Lu₂Ir₂O₇ pyrochlore; hybrid DFT (HSE06); calculated gap of one spin: 3.96 eV
Mg₂Pd₃Si (No. 166); DFT (r2SCAN) (remark: metallic, and in good metals electrons carry most of the heat); bulk over shear modulus: 2.21; longitudinal sound speed: 5.53 km/s; transverse sound speed: 2.94 km/s; mean sound speed: 3.29 km/s; Debye temperature: 388 K; minimum lattice thermal conductivity: 1.0 W/(m K)
ZrMn₄P₂ (No. 136); DFT (r2SCAN); permittivity at 633 nm (ε1): 2.6; permittivity at 633 nm (ε2): 24
Ca₃Zn₂Si₄ (No. 12); DFT (r2SCAN); permittivity at 633 nm (ε1): 11; permittivity at 633 nm (ε2): 12